Simulation summary

* B1 MgO, complex of B substituting for Mg and B substituting for Mg, charge -1, C2v symmetry, local vibrational mode: the 4th highest of 5, shared by the defect's B and B: r²SCAN vibration angle from a ⟨100⟩ direction for one of the two defect B atoms 4 degrees